Computed values

Compound  Method  Remark  Reaction energy (each species adsorbed separately) [eV]
H-transfer step from adsorbed CHCHCCH(O)CH2CH2CC to the Rh(100) surface, CHCHCCH(O)CH2CH2CC* → CHCHCCH(O)CH2CHCC* + H*  optB88-vdW//rev-vdW-DF2  not checked against measurements  0.59